Computed values

| formula | case | functional | remark | ¹⁷O quadrupole coupling constant (C_Q) [MHz] | EFG asymmetry parameter η |
|---|---|---|---|---|---|
| InGaZnO$_{4}$ in the amorphous phase | O atom (of a hydroxyl; neighbours In at 2.12 Å (which has 6 O), In at 2.12 Å (6 O); H at 0.963 Å; 0.96 Å from the defect) at an O vacancy holding two H (charge +2; as one H on metal and a hydroxyl; the missing O was bonded to 2 Ga and 1 Zn; nearest metals Ga at 1.8 Å, Ga at 1.9 Å, Zn at 2.5 Å, Zn at 3.9 Å and Ga at 3.9 Å) | LAK on r2SCAN geometries | such values missed their lab check; a learned potential made the glass; the sign means little, as η is near 1 | -7.75 | 0.77 |